With r2SCAN+SOC, we obtain for Th8Cd3Cu (space group P422) a density of states within about 0.4 eV of the Fermi level of 1.120 states/eV per atom.